Within r²SCAN+rVV10 with HSE06 band edges, Bi on Al's site in GaAlSb2 (space group P-4m2) (an ordered alloy) (remark: such peaks were too low in GaN) is found to have an emission peak if radiative (hole capture at charge 0) of 0.55 eV.

A C-for-Al substitution (C_Al) in Al2SbAs (space group P-4m2) (an ordered alloy) was studied in r²SCAN+rVV10 with HSE06 band edges (remark: such peaks were too low in GaN; this method missed its lab check on levels), where its emission peak if radiative (hole capture at charge 0) equals 0.69 eV.